Simulation summary

Within HSE06, a neutral Zr vacancy defect (3-fold site) in Zr₃C₂S [P6₃/mmc, No. 194] (periodic cell with 48 atoms) is found to have an electronic density of states near the Fermi level (within about 0.4 eV) of 0.171 states/eV per atom.
The (101̄0) face of GaY₂Te [R3̄m, No. 166] (slab thickness = 9.3 Å) was studied in HSE06, where its electron work function equals 3.16 eV.
HfZrCoSi2 [C2/m] was studied in PBEsol, where its electronic density of states near the Fermi level (within about 0.2 eV) equals 0.672 states/eV per atom, its Hill-averaged shear modulus G_H equals 103.9 GPa, its modulus of elasticity (Hill average) equals 260.1 GPa, its Poisson's ratio (Voigt–Reuss–Hill average) equals 0.252, its longitudinal sound velocity v_l (polycrystalline) equals 6.142 km s⁻¹ and its v_t (polycrystal) equals 3.538 km s⁻¹.
Within r2SCAN+rVV10, the (010) face of silicon (Si) [C2/m, No. 12] (H-capped slab of thickness 7.7 Å) is found to have a surface formation energy with respect to the bulk and H₂ molecules of 0.231 J/m².
Within r2SCAN+D3(BJ)-ATM, a Sc substitutional on Nb (14-fold site) in Mo₃W₂Nb₄ [P3̄m1, No. 164] (1 of 16 replaced) is found to have a substitution energy of 1.13 eV.
A neutral Y vacancy defect (site 1 of 5) in ordered Y₃In₀.₇₅Al₀.₂₅ [P4/mmm, No. 123] (32-atom simulation cell, with respect to the elemental phases) was studied in PBEsol, where its defect formation energy equals 1.45 eV.
A Sb substitutional on S (next to 1 Cr, 2 Ga and 1 Mg) in GaCrMgS₄ [Imma, No. 74] (1 of 16 replaced) was studied in HSE06, where its theoretical energy gap between occupied and unoccupied states equals 0.000 eV, its M_tot per cell equals 11 μ_B and its maximum spin magnetic moment on a single atom equals 3.114 μ_B.
A neutral Zn vacancy defect (next to 4 Au, 4 Ca and 3 Zn) in Zn₇Au₄Ca₃ [P1̄, No. 2] (28-atom simulation cell, with respect to the elemental phases) was studied in HSE06 (remark: doubtful: it includes the strain energy of another functional's geometry), where its defect formation energy equals 0.63 eV.
An Ir substitutional on Pb in pyrite-type lead(IV) oxide (1 of 8 replaced) was studied in r2SCAN, where its cell length a equals 5.334 angstrom, its average distance from the impurity site to the 6 nearest atoms equals 1.984 angstrom and its relative change in volume per atom equals -1.873 %.
The (010) face of HgCdMgS₃ [Imm2, No. 44] (slab thickness = 6.2 Å) was studied in HSE06, where its ionization potential (IP) equals 6.29 eV.
The (100) face of Na₂FrSbS₄ [I4̄2m, No. 121] (slab thickness = 7.3 Å) was studied in TASK, where its CBM depth below vacuum equals 2.66 eV.
The (100) face of PbCs₂Cl₂Br₂ [I4/mmm, No. 139] (slab thickness = 8.4 Å) was studied in PET-OMAD-S (machine-learned potential), where its surface energy γ equals 0.12 J/m².